CsCl-type ZrRu | DFT-r2SCAN | D(E) averaged from about 0.2 eV below to about 0.2 eV above E<sub>F</sub>: 0.256 states/eV per atom | mean Fermi speed: 7.460 10⁵ m/s | G<sub>H</sub>: 88.83 GPa | polycrystalline Young's modulus (Hill): 231.1 GPa | elastic tensor component C<sub>11</sub>: 363.4 GPa | elastic tensor component C<sub>12</sub>: 108.5 GPa
FePd (P63/mmc), +2% biaxial strain in the (0001) plane | TPSS | D(E) averaged from about 0.2 eV below to about 0.2 eV above E<sub>F</sub>: 0.841 states/eV per atom | mean Fermi speed: 3.458 10⁵ m/s | degree of spin polarisation around E<sub>F</sub>: -65.99 % | largest single-site spin moment (m<sub>max</sub>): 2.930 Bohr magnetons; vs lab value: unstrained FePd (P4/mmm): ordered moment = 2.9 μB (for Fe, neutron diffraction)
Hf2 N4 Ti1 Zr1 (R3m) | DFT-PBEsol | D(E) averaged from about 0.2 eV below to about 0.2 eV above E<sub>F</sub>: 0.314 states/eV per atom
Rh1 Ti1 (P4/mmm), (001) biaxial strain, ε = +2.4% | DFT-PBE | D(E) averaged from about 0.2 eV below to about 0.2 eV above E<sub>F</sub>: 1.308 states/eV per atom | mean Fermi speed: 3.429 10⁵ m/s | average in-plane stress (σ<sub>xx</sub> + σ<sub>yy</sub>)/2 (tensile > 0): 1.977 GPa
zinc germanium dinitride (P-6m2) | PBE+D3(BJ) | D(E) averaged from about 0.2 eV below to about 0.2 eV above E<sub>F</sub>: 0.370 states/eV per atom | mean Fermi speed: 3.298 10⁵ m/s
Cl2 Sb2 Sc1 Ta1 (P2/m) | rev-vdW-DF2 | D(E) averaged from about 0.2 eV below to about 0.2 eV above E<sub>F</sub>: 0.438 states/eV per atom
C4 Ta1 Ti3 (Pm-3m) | rVV10 | D(E) averaged from about 0.2 eV below to about 0.2 eV above E<sub>F</sub>: 0.226 states/eV per atom | G<sub>H</sub>: 193.6 GPa | polycrystalline Young's modulus (Hill): 466.6 GPa | elastic tensor component C<sub>11</sub>: 546.5 GPa | elastic tensor component C<sub>12</sub>: 122.6 GPa | elastic tensor component C<sub>44</sub>: 182.2 GPa
elemental chromium (Im-3m) | optB88-vdW (remark: doubtful) | D(E) averaged from about 0.2 eV below to about 0.2 eV above E<sub>F</sub>: 0.699 states/eV per atom | mean Fermi speed: 5.359 10⁵ m/s | G<sub>H</sub>: 137.3 GPa | polycrystalline Young's modulus (Hill): 353.3 GPa | elastic tensor component C<sub>11</sub>: 521.3 GPa | elastic tensor component C<sub>12</sub>: 152.5 GPa; vs lab value: shear modulus = 115.3 GPa (bcc), Young's modulus = 279.1 GPa (isotropic), C11 = 346 GPa (single crystal), C12 = 66 GPa (single crystal)
Cu3 Ni3 Sn2 (Pmm2), (100) biaxial strain, ε = +2% | DFT-r2SCAN | D(E) averaged from about 0.2 eV below to about 0.2 eV above E<sub>F</sub>: 0.504 states/eV per atom | ΔE vs. the undeformed cell: 6.759 meV atom⁻¹ | average in-plane stress (σ<sub>xx</sub> + σ<sub>yy</sub>)/2 (tensile > 0): 4.135 GPa
NaCl-type gallium monophosphide | RPBE+D3 | D(E) averaged from about 0.2 eV below to about 0.2 eV above E<sub>F</sub>: 0.553 states/eV per atom | mean Fermi speed: 7.843 10⁵ m/s | relative energy vs. the sphalerite-type polymorph: 376.6 meV atom⁻¹
Al4 Mo3 Ni2 (C222) | DFT (LDA) | D(E) averaged from about 0.2 eV below to about 0.2 eV above E<sub>F</sub>: 0.774 states/eV per atom
Bi1 Ge1 Mg1 P1 (R3m), at 4 gigapascals | DFT-PBE (remark: doubtful) | D(E) averaged from about 0.2 eV below to about 0.2 eV above E<sub>F</sub>: 0.326 states/eV per atom
Pb2 S1 Te1 (P4/mmm) | LDA+SOC (remark: doubtful) | D(E) averaged from about 0.2 eV below to about 0.2 eV above E<sub>F</sub>: 0.424 states/eV per atom | mean Fermi speed: 5.525 10⁵ m/s
B2 cobalt monoaluminide (Pm-3m) | DFT-PBE | D(E) averaged from about 0.2 eV below to about 0.2 eV above E<sub>F</sub>: 0.429 states/eV per atom | mean Fermi speed: 2.796 10⁵ m/s
Ge1 Si1 Ti1 V1 (Pm), (010) biaxial strain, ε = +1.6% | DFT-PBEsol | D(E) averaged from about 0.2 eV below to about 0.2 eV above E<sub>F</sub>: 0.634 states/eV per atom | mean Fermi speed: 3.381 10⁵ m/s | ΔE vs. the undeformed cell: 3.424 meV atom⁻¹ | average in-plane stress (σ<sub>xx</sub> + σ<sub>yy</sub>)/2 (tensile > 0): 2.388 GPa
Ag2I3 (R-3c) | GFN1-xTB (tight binding) | D(E) averaged from about 0.2 eV below to about 0.2 eV above E<sub>F</sub>: 1.025 states/eV per atom | elastic tensor component C<sub>11</sub>: 58.92 GPa | elastic tensor component C<sub>12</sub>: 52.73 GPa | elastic tensor component C<sub>13</sub>: 44.31 GPa | elastic tensor component C<sub>33</sub>: 57.08 GPa | elastic tensor component C<sub>44</sub>: -26.58 GPa